DFT results

missing O atom near the interface of a GeO₂ film on Ge(001), 2-coordinated site (all Ge) in amorphous GeO₂, 4.8 Å away from interface 1; TASK (remark: one site in one model; one charge is only metastable; not converged with the cell's size; the same calculation in HSE06 missed its lab check); defect level (+2/+1) above EV of germanium -1.70 eV